Calculated properties

We ran GGA-PBEsol on the band of the Si-O stretch of O bonded to Hf and Si (mixed with the Hf-O stretch of O bonded to Hf and Si; one mode per cell) at the reacting site after the step O-HfBr3* + H2O → O-HfBr2(OH)* + HBr (earlier: HfBr4 binds at O-H and loses Br as HBr) on OH-terminated α-cristobalite SiO2(101) with 4.9 single Si-OH groups per nm² (A_cell = 1.6 nm²) (remark: not checked against measurements; the product may have lower forms; rough, from few k-points) and found that its infrared intensity (per cell, summed over both in-plane directions) is 110 km/mol. When the band of the bend of CH bonded to two C and two Ta (mixed with the C-C stretch of CH bonded to two C and two Ta; the 7th highest in wavenumber of 9 such; one mode per cell) at the reacting site after the step RuCp2 → Ru(C5H5)* + C5H5* on bare tantalum (110) substrate (A_cell = 1.2 nm²) is calculated with GGA-PBEsol (remark: not checked against measurements; the product may have lower forms), the infrared intensity (per cell, field normal to the surface) is 1.9 km/mol.